Computed values

At the r2SCAN+rVV10 level, the (101) surface plane of Cs₃SmP₂S₈ [P2₁/c] (terminated by Cs (out of CsS), with a half layer of S, S, S (out of CsS), S (out of CsS), 2 P (out of CsP₂S), CsS (out of CsP₂S), Cs (out of CsS), Sm, 2 S, Cs (out of CsS), 2 S, a half layer of S, S, S (out of CsS) and 2 S beneath, from the bulk band edges) (remark: 4f levels left out) shows an electron affinity (EA) of 2.16 eV. At the r2SCAN level, Clᵢ migration in wurtzite gallium nitride (q = -1) shows a ΔEm for migration in the (0 0 1) plane of 1.16 eV and an upper limit on E_mig for 3D diffusion of 1.52 eV. At the r2SCAN+rVV10 with HSE06 band edges level, a substitutional F impurity at the Te site (F_{Te}) in AgZn₂InTe₄ [I4̄2m] (in the growth limit that most favours this defect) shows a midgap formation energy of 1.73 eV. According to r2SCAN+rVV10 with HSE06 band edges, a H interstitial (Hᵢ) in AgP₁₅ [P1̄] has an E(−/+) - E_VBM of 1.27 eV and an E_CBM - E(−/+) of 0.38 eV. At the r2SCAN level, the (101̄1) surface plane of SnVO₂ [R3̄m] (terminated by a half layer of Sn, with O beneath) shows a Δz of surface Sn (positive away from the slab center) of 0.29 Å. According to r2SCAN, O on N's site next to S on N's site in BN [F-43m] has an association energy (positive means attraction) for O_{N}[+] + S_{N}[+] ⇌ (O_{N}-S_{N})[2+] of -0.75 eV and an association energy (positive means attraction) for O_{N}[−] + S_{N}[+] ⇌ (O_{N}-S_{N})[0] of 1.38 eV. According to r2SCAN, the (101) surface plane of SmRu₂Ge₂ [I4/mmm] (Ge-terminated, with Ru beneath) has a surface energy γ of 1.96 J/m². At the r2SCAN level, the (100) surface plane of TaMoN [P4/nmm] (terminated by a half layer of TaMoN, with TaMoN beneath) shows a direction-averaged surface stress (tensile positive) of 3.3 N/m. At the r2SCAN with HSE06 band edges level, a Zn vacancy (V_{Zn}) in ordered Cd₀.₇₅Zn₀.₂₅S [P4̄3m] (in the growth limit that most favours this defect) (remark: further charges may be stable) shows a midgap formation energy of 2.18 eV. According to r2SCAN, the (100) surface of Y3Co2 [Pnnm] (ending in Y over Co) has a Δz of surface Y (positive away from the slab center) of -0.33 Å. According to r2SCAN with HSE06 band edges, Se on the Ga site (Se_{Ga}) in defect chalcopyrite zinc gallium selenide (2b site (0, 0, 0.5)) (remark: further charges may be stable) has a number of singly occupied orbitals in the +1 charge state of 0.00, a number of singly occupied orbitals in the 0 charge state of 1, a number of singly occupied orbitals in the -1 charge state of 0.00 and a number of singly occupied orbitals in the -3 charge state of 0.00. At the r2SCAN level, the (001) surface plane of gamma-copper pyrovanadate (terminated by a half layer of Cu, with O, 2 O and V beneath) shows a lowest empty surface level below the bottom of the conduction band of 0.43 eV and a direction-averaged surface stress (tensile positive) of -0.9 N/m. According to r2SCAN+rVV10, GdBr₂F [P6₃/mmc] has a formation enthalpy of -2.92 eV per atom. At the r2SCAN with HSE06 band edges level, a Ti vacancy (V_{Ti}) in ordered Ba₀.₇₅Sr₀.₂₅TiO₃ [I4mm] (remark: further charges may be stable; By its imaginary polar vibration the perfect crystal would distort at 0 K, and these numbers are for the undistorted form) shows a number of singly occupied orbitals in the +2 charge state of 0.00, a number of singly occupied orbitals in the +1 charge state of 1 and a number of singly occupied orbitals in the -4 charge state of 0.00. According to r2SCAN, the (112̄1) surface plane of ScRuP [P6̄2m] (terminated by 2 P, with 2 Sc beneath and, on the other side, RuP-terminated, with Sc beneath) has an averaged surface energy E_surf of 1.72 J/m² and an average isotropic surface stress (positive = tensile) of 1.4 N/m. According to r2SCAN, the (110) surface plane of Y₇ScO₁₂ [C2/c] (YO₂-terminated, with Sc₂O₂ beneath, from the bulk band edges) has an electron affinity (EA) of 1.12 eV.